Computed values

PBEsol gives Ca-substituted Pbca Hf0.5Zr0.5O2 (antipolar orthorhombic), Ca/(all cations) = 3.12%, compensating O vacancy site fraction = 1.56% (clamped to the polar phase's (001) plane at +3% biaxial strain, in its own lowest orientation, one quasi-random Zr16Hf15CaO63 cell) (remark: not checked against measurements) a computed band gap (counting any defect levels) of 3.8 eV.
r2SCAN-D4/SMD//B3LYP-D4 predicts that Si-Si scission by HF2⁻(aq) (Si model cluster: Si(SiH3)2(OH)-SiH3) (6 further explicit waters, etchant at 1 mol/L, associative path) (remark: this method missed its lab check; the change with temperature is unreliable) has a log10 k (Eyring, per bond, k in s⁻¹, 80 °C, 1 M etchant) of -1.4.
PBE0-D3(BJ) gives the gas-phase reaction Mo(NtBu)2(StBu)2 + H2 → Mo(NtBu)2H(StBu) + tBuSH (remark: not checked against measurements) a ΔrH(298 K) of 103.0 kJ mol⁻¹ and a reaction entropy at 298 K and 1 bar of 84 J/(mol K).
HSE06-D3(BJ)//r2SCAN+rVV10 predicts that (benzene)(1,3-cyclohexadiene)ruthenium adsorbed on a full inhibitor layer of (dimethylamino)trimethylsilane (bound by SiMe3(NMe2) + H* → SiC3H9* + C2H7N; 2.8 per nm²) on amorphous SiO2 with 4.1 OH per 100 Å² of surface (1.45 nm² cell) (remark: not checked against measurements; one patch of a glass that a learned potential made; the slab has a lower form) has a molecular adsorption energy (negative if bound) of -0.68 eV.
ωB97M-V//ωB97X-D3(BJ) gives the addition reaction MoOCl4 + BH3 → MoH(BH2O)Cl4 in the gas phase an Eckart tunneling correction factor for the highest transition state at 100 °C of 1, an Eckart tunneling correction factor for the highest transition state at 200 °C of 1, an Eckart tunneling correction factor for the highest transition state at 300 °C of 1 and an Eckart tunneling correction factor for the highest transition state at 400 °C of 1.
r2SCAN+rVV10 predicts that the reaction Si-N + NH3 → Si-NH2 + H-N of one molecule with one Si-N bond in amorphous Si3N4 (at one 1.74 Å bond picked as typical, with the attacked Si bonded to 4 N, and the leaving N to 3 Si at angles of 118° and 124° to the bond, in the product) (remark: a learned potential made the glass; other bonds change too; the attacked bond doesn't fully break) has a Si–N distance for the scissile bond (attacked to departing atom) of 1.84 Å, a distance between the attacked Si and the N of the molecule of 1.98 Å, a distance between the N of the molecule and the transferred H of 3.43 Å and an interatomic distance between the departing N and the migrating H of 1.05 Å.
ωB97M-V/SMD//B3LYP-D4 predicts that the second transition state in the aqueous cleavage of the Ge-Ge bond of Ge(OH)3-GeH3 (a cluster model of germanium) by HF2⁻ (3 further explicit waters, etchant at 1 mol/L, associative path; at this point: Ge-Ge breaks) has a Wiberg bond index of the Ge–Ge bond to the leaving group of 0.12, an IAO-derived charge of the germanium center of 1.78 e and an IAO atomic charge on the departing Ge atom of -0.36 e.
PW6B95-D3(BJ)//ωB97X-D3(BJ) predicts that the gas-phase reaction CH3C(O)OH + Si(NH2)(OSiH3)3 → NH3 + Si(OSiH3)3(OC(O)(CH3)) (second reactant: a molecular model of an amino group on oxide; surface modeled: silicon oxynitride) (remark: not checked against measurements) has a reaction enthalpy ΔHr (298 K) of -47.7 kJ mol⁻¹.
r2SCAN gives Y-substituted Pbca Hf0.5Zr0.5O2 (antipolar orthorhombic), Y/(all cations) = 6.25%, compensating O vacancy site fraction = 1.56% (clamped to the polar phase's (001) plane at +1% biaxial strain, in its own lowest orientation, one quasi-random Hf15Zr15Y2O63 cell) (remark: not checked against measurements) a film energy relative to the polar orthorhombic phase (Pca2_1) film of -11.5 meV per formula unit.
r2SCAN+rVV10 gives Ag_3 cluster on the clean InP(110) surface (lowest heaped or upright form) a shortest Ag-Ag distance in the cluster of 2.65 Å, a minimum distance to surface P atoms of 2.37 Å, a net atomic charge summed over the cluster, Bader method of 0.05 e, a cluster net spin magnetic moment from Hirshfeld analysis of 0.6 μ_B and a binding energy of the cluster to the surface, relative to the free cluster in the same frozen geometry (positive if bound) of 2.86 eV.
RPBE//rev-vdW-DF2 gives the reaction Ru(acac)3* → Ru(CH3C(O)CHC(CH2)O)(acac)2* + H* on Ru(0001) precovered with 5.0 O per nm² (1.59 nm² cell, acac: acetylacetonate) (remark: any barrier to entering the layer is left out) a transition-state energy referenced to the vapor-phase reactant of 2.13 eV.
RPBE//rev-vdW-DF2 gives δ-Ni2Si(100) (axes b < a < c), Ni-terminated: cyclo[CH(SiI2)CHCHCHCH]* → cyclo[CH(SiI)CHCHCHCH]* + I* an activation energy (Ea) relative to the adsorbed reactant state of 0.07 eV.
r2SCAN predicts that an O atom (bonded to 1 In and 2 Ga; 2.92 Å from the defect) at an O vacancy holding one H (charge -1; as H on metal; the missing O was bonded to 2 Ga and 1 Zn; nearest metals Ga at 1.4 Å, Ga at 1.4 Å, Zn at 1.9 Å, Ga at 3.8 Å and In at 3.8 Å) in low-density a-InGaZnO4 (ρ = 5.24 g/cm³) (remark: such values missed their lab check; a learned potential made the glass; metals trap two of the electrons, and in HSE06 such forms are almost never as stable as charge +1) has an oxygen-17 quadrupolar coupling C_Q of 5.85 MHz and an asymmetry ηQ of the quadrupole coupling tensor of 0.57.
r2SCAN+rVV10//rev-vdW-DF2 gives Ir(cyclo[C(CH2)CHCHCHCH])(cod) adsorbed on Ir(111) (cod: 1,5-cyclooctadiene) (remark: the same calculation in rev-vdW-DF2 missed its lab check) an E_f [reference phases: Ir(s), CH4(g), H2(g)] of 12.35 eV.
r2SCAN gives the (C_Si + H_i) complex in diamond cubic elemental silicon (charge +1, C3v symmetry, local vibrational mode: the 3rd highest of 4, 2-fold degenerate) a H→D isotope shift of the defect's harmonic vibrational frequency of -47.1 cm⁻¹, a ν(H)/ν(D) (harmonic, H → D at the defect) of 1.084 and a harmonic vibrational frequency shift on substituting ¹³C for the defect's ¹²C of -15.8 cm⁻¹.
r2SCAN+rVV10 gives germanium-doped Hf0.5Zr0.5O2, monoclinic P21/c polymorph, 6.25% cation-site doping (clamped to the polar phase's (001) plane at +2% biaxial strain, in its own lowest orientation, one quasi-random Hf15Zr15Ge2O64 cell) an effective number of nearest neighbors of Ge of 5.5, an average first-shell bond length of Ge of 1.918 Å, an effective number of nearest neighbors of Hf of 6.5, an average first-shell bond length of Hf of 2.121 Å, an effective number of nearest neighbors of Zr of 6.5 and an average first-shell bond length of Zr of 2.130 Å.
r2SCAN gives t-phase Hf0.5Zr0.5O2 (P42/nmc) with 3.12% Mg (cation-site basis) and 1.56% compensating O vacancies (O-site basis) (clamped to the polar phase's (111) plane at -3% biaxial strain, in its own lowest orientation, one quasi-random Zr16Hf15MgO63 cell) (remark: not checked against measurements; the tetragonal cell is distorted, and is tetragonal only on average) a smallest pseudocubic lattice constant of 5.124 Å, an intermediate axis length of the pseudocubic unit cell of 5.128 Å and a longest pseudocubic lattice parameter of 5.276 Å.
r2SCAN+rVV10 predicts that a free-standing (101) film of 6 cation layers cut from tetragonal (P42/nmc) HfO2 (indexed on a 3.6 × 3.6 × 5.2 Å cell, bare, doped with 1 Al for Hf and 1 F for O per 45 Å² cell, dopants in the outermost cation layer) (remark: not checked against measurements; the doped film is only metastable; the k-mesh can miss a band edge) has an ionization potential (IP) at the face nearest the dopants of 7.27 eV, an ionisation potential of the surface furthest from the dopants of 7.16 eV, a dopant-side electron affinity of 2.48 eV, an electron affinity (E_vac − EC), far face of 2.37 eV and a computed band gap (counting any surface states) of 4.8 eV.
HISS gives oxygen vacancy (V_O) close to the interface between amorphous Al2O3 and amorphous InGa3Zn2O8 (2.6 Å into the amorphous InGa3Zn2O8 from interface 1) (remark: one site in one model; the glass itself may hold the carrier; includes a wider rearrangement of the stack; a lower structure may be missing; the same calculation in HSE06 missed its lab check) a (+2/0) charge transition level above the a-InGa3Zn2O8 VBM of 3.20 eV.
scalar-relativistic LDA predicts that the isolated neutral N–Nb diatomic system (lowest electronic state found, classical scattering by the repulsive part of the potential, by centre-of-mass energy) (remark: not checked against measurements) has a σm at 100 eV of 2.42 Å², a σm at 300 eV of 1.51 Å², a σm at 1000 eV of 0.732 Å² and a σm at 3000 eV of 0.325 Å².
PBE0-D3(BJ)/SMD//B3LYP-D4 with no outer waters gives the aqueous conversion of [W(OH)3(H2O)3]⁺ (distorted octahedral, triplet) to [WO(OH)(H2O)4]⁺ (octahedral, singlet) (balanced by liquid water) (remark: not checked against measurements) a standard Gibbs free energy change at 25 °C of 39.5 kJ mol⁻¹.
r2SCAN gives amorphous Ga2O3 with one added Mo atom (mean over cells' lowest sites) (remark: not checked against measurements; a learned potential made the glass; charge or spin leaves the guest in some cells; a charge between them is left out, as it didn't stay on the guest) a transition level ε(0/3+) measured from the VBM of 2.34 eV.
ωB97M-V//ωB97X-D3(BJ) predicts that the gas-phase dissociative electron attachment e⁻ + Mo(EtCp)(NO) → Mo(EtCp)⁻ + NO (remark: not checked against measurements; a ground state's spin is unsure) has a thermodynamic energy threshold E_thr at 0 K of 2.29 eV.
r2SCAN + defect scattering theory gives Sb on Ti's site in TiSi2 [Fddd] (with a the shortest axis and c the longest) (remark: not checked against measurements) a Tr(Δρ0)/(3c) (c → 0) of 35.5 μΩ cm per at.%, a Δρ0,a/c in the dilute limit of 36.8 μΩ cm per at.%, a b-axis residual resistivity per atomic percent in the dilute limit of 35.7 μΩ cm per at.% and a Δρ0,c per at.% in the dilute limit of 34.1 μΩ cm per at.%.
HISS gives chlorine substituting for oxygen in amorphous indium gallium zinc oxide (In:Ga:Zn = 5:1:6) (at an O site originally bonded to Zn at 1.90 Å, Zn at 1.93 Å, In at 2.09 Å) (remark: a learned potential made the glass; not checked against measurements; one site in one model; the ion has left its site, so it's more like an interstitial near a neutral vacancy; includes a lasting rearrangement of the glass) a transition level ε(1-/1+) measured down from the CBM of -0.93 eV.
r2SCAN gives a Ga atom (bonded to 4 O; 3.72 Å from the defect) at an O vacancy (charge +2; the missing O was bonded to 2 In, 1 Ga and 1 Zn; nearest metals Ga at 2.0 Å, In at 2.1 Å, In at 2.5 Å, Zn at 2.6 Å and Zn at 3.2 Å) in amorphous In-Ga-Zn oxide (In:Ga:Zn = 4:2:3) (remark: such values missed their lab check; a learned potential made the glass) a NQCC C_Q for Ga-71 of 9.2 MHz and an asymmetry ηQ of the quadrupole coupling tensor of 0.75.
rev-vdW-DF2 gives gaseous Al(C2H6Te)Cl3 (C2H6Te has SMILES C[Te]C) (from the crystal with space group Pbcm, 4 formula units per primitive cell) a dipole moment magnitude of 6.54 D, a lowest harmonic vibrational frequency of 21 cm⁻¹, a d_avg(Al–Cl) of 2.125 Å and a d_avg(Al–Te) of 2.739 Å.
r2SCAN+rVV10 gives the m-ZrO2(-101) surface (P21/c phase) (with water at a chemical potential of -1.5 eV from a free molecule's energy at 0 K, lowest termination found) (remark: this method missed its lab check) a surface energy of 1.55 J/m².
PBEsol predicts that rutile-structured TiO2 ((111) film at -0.5% biaxial strain, space group C2/m, the ideal rutile cell's axes a ≤ b) (remark: not checked against measurements; its symmetry isn't settled) has a unit-cell edge length a of 4.577 Å, a b of 4.577 Å, a lattice parameter c of 2.940 Å, a cell volume per formula unit of 30.79 Å3 and a largest deviation of α, β or γ from 90° of 0.3 °.
rev-vdW-DF2 gives an adlayer of atomic I on N/Ti-terminated TiN(100) (1.07 nm² cell) a work function for an areal density of 0.9 adsorbates per nm² of 4.35 eV, a q_Bader per adsorbate (average, 0.9 nm⁻²) of -0.62 e, a work function for an areal density of 1.9 adsorbates per nm² of 5.08 eV, a q_Bader per adsorbate (average, 1.9 nm⁻²) of -0.57 e, a work function for an areal density of 2.8 adsorbates per nm² of 5.54 eV and a q_Bader per adsorbate (average, 2.8 nm⁻²) of -0.52 e.
RPBE on r2SCAN+rVV10 geometries predicts that one Mn atom on free-standing monolayer 1T-SnS2 with one S vacancy in the upper face (remark: not checked against measurements; a trap on the path costs more to leave; from below, a trap on the path costs more to leave; assumes that the spin changes freely) has a through-layer migration barrier for an atom landing on the lower face, relative to its landing site of 0.59 eV.
harmonic transition-state theory on RPBE//rev-vdW-DF2 gives the reaction Al(MeCp)I2* → Al(MeCp)I* + I* on Al/Sc-terminated Al3Sc(111) (remark: an adsorbate has partly split) a log10(k_rev/s⁻¹) at 300 °C, per site at unit coverages of 7.9.